When the etch step Br2(g) → Br (on a further H) + Br (on a further Si), with the surface's Si-Si and Si-H parted, which frees HBr (the first reaction of Br2 near the Si-Si back bond of (*Si)2SiBr2; once the site has reacted with 1 HBr) on Si(111), with one H on each top Si atom (1.15 nm² cell) is calculated with rev-vdW-DF2//r2SCAN+rVV10 (remark: r2SCAN+rVV10 missed its lab check on barriers; another bond may react more easily), the activation energy from the adsorbed state is 0.72 eV, the transition-state energy vs. reactants at infinite separation is 0.30 eV, the reverse activation barrier, E_a,rev is 0.40 eV and the highest overall barrier between any state and a later state on the energy profile is 0.72 eV.
When wurtzite GaN with Ca on 16.7% of the cation sites and Nb on 8.33% of the cation sites (stress-free, one quasi-random Ga36Ca8Nb4N48 cell, single domain) is calculated with r²SCAN (remark: not checked against measurements), the e33 is 0.98 C/m², the e31 is -0.40 C/m², the e15 is -0.29 C/m² and the clamped-film piezoelectric coefficient e31,f is -0.81 C/m².
We ran PBEsol on r2SCAN+rVV10 geometries on a Pca2_1 HfO2 (011) slab in vacuum (12 cation layers) (polar axis: c, cell area: 37 Å², adsorbed H2O: 3 per face, H⁺ moved from positive to negative face: 1) (remark: not checked against measurements; some molecules are loosely bound and turn easily; sensitive to the arrangement of H) and found that its vacuum level offset ΔE_vac (positive polar face minus negative polar face) is -0.01 eV.
We ran HSE06 on an aluminum–nitrogen divacancy (VAl–VN) in 2H-AlN (charge -1, spin 1/2, about Cs symmetry, nucleus: Al with 4 N at 1.87 to 1.93 Å, 5.05 Å from the atom with the most spin, mean of 2 alike) (remark: the isotropic part lacks core polarization) and found that its isotropic component of the aluminum-27 hyperfine interaction is 6.31 MHz and its ²⁷Al dipolar hyperfine coupling b (A_∥ = a_iso + 2b) is 0.78 MHz.
We ran HSE06 on r2SCAN+rVV10 geometries on arsenic-doped 2H-WS2 (P63/mmc) at a doping level of 7.7×10²⁰ atoms/cm³ (2.08% S-site substitution) (layered bulk, neutral dopants in a periodic supercell, undoped r2SCAN+rVV10 lattice parameters, without SOC) (remark: this method missed its lab check) and found that its rigid-band m*_opt of the dopant-free host at matched hole concentration is 0.740 m₀ and its unscreened plasma frequency ħω_p (rigid-band model of the undoped host, same hole density) is 1.19 eV.
When an O atom (neighbours Zn at 1.93 Å (which has 5 O), Zn at 1.95 Å (4 O), Zn at 1.97 Å (4 O)) in In-Ga-Zn oxide (amorphous, 2:1:2 metal atomic ratio) (melt-quench model no. 4, without defects, 1 eV smearing, energy calibration from the experimental ZnO peak position) is calculated with r2SCAN with a full core hole (remark: not checked against measurements; a learned potential made the glass), the O K-edge σ_abs at peak 1 of 2 is 1.24 Mb and the σ_abs at O K-edge peak 2 of 2 is 0.37 Mb.
When the reaction HF(g) → F(surface) + 1/2 H2(g) on Ru(0001) + 5.3 F/nm² (adsorbed on the bare surface) (0.76 nm² supercell) is calculated with rev-vdW-DF2//r2SCAN+rVV10 (remark: r2SCAN+rVV10 missed its lab check), the mean reaction energy between zero coverage and this coverage is -0.36 eV.
When a C atom (bonded to 3 H and Pt, and to Ru of the surface) of intact adsorbed Pt(MeCp)Me3 on bare RuAl(110) surface (coverage 1.00 × 10¹⁴ cm⁻²) is calculated with r2SCAN+rVV10 (remark: partly dissociated, with a bond stretched by over 18%; at best metastable, as a reacted form is lower), the min. C-H bond distance is 1.09 angstrom, the d_max(C–H) is 1.19 angstrom, the bond distance R(C–Pt) is 2.09 angstrom, the d(C–Ru_surf) is 2.30 angstrom and the Δz above the uppermost heavy atom of the adsorbate-free surface is 2.5 angstrom.
When O_i in a-In-Ga-O (In:Ga = 1:2) (site relaxing to a peroxide at q = 0, d(O–Ga) = 1.90, 2.05 Å on the first O and 1.97, 2.01 Å on the second, E_F = E_CBM, μ_O = ½E(O2)) is calculated with r²SCAN (remark: a learned potential made the glass; not checked against measurements, and a related check on crystals missed; one site in one model; includes a lasting rearrangement of the glass), the formation energy in charge state 0 is 1.09 eV.
When the reaction MoO(Cp)* → Mo(Cp)* + O* on Mo(111) is calculated with harmonic transition-state theory on rev-vdW-DF2 (remark: this method missed its lab check on barriers), the log10 of the forward rate coefficient in s⁻¹ at 200 °C is 5.7, the log10 of the forward rate coefficient in s⁻¹ at 300 °C is 7.1, the log10 of the forward rate coefficient in s⁻¹ at 400 °C is 8.0 and the log10 of the backward rate constant in site⁻¹ s⁻¹ at 300 °C and unit coverages is 4.7.
When the reaction H* + H* → H2(g) (recombinative desorption) at an adatom and the nearest rest atom (Si-H and Ge-H) on otherwise clean Si(111)-2×2 with adatoms (1.54 nm² cell) is calculated with r2SCAN+rVV10, the ZPE correction to E_a is -0.13 eV and the ΔE_ZPE of the reaction, with the products at infinite separation is -0.16 eV.
We ran RPBE on rescaled r2SCAN geometries on a pair of substitutional copper (replacing aluminum) and interstitial oxygen atoms in Al [Fm-3m, No. 225] (supercell, N_sites = 108) (remark: not checked against measurements; takes r2SCAN's k-mesh correction, which is too large for this functional; may not be converged with the k-mesh; only an order of magnitude, with no vibrational entropy) and found that its log₁₀ K_pair at 100 °C (dilute-limit equilibrium ratio of pair concentration to the product of isolated-solute concentrations, all per host atom) is 1.8 and its log₁₀ K_pair at 400 °C (dilute-limit equilibrium ratio of pair concentration to the product of isolated-solute concentrations, all per host atom) is 1.6.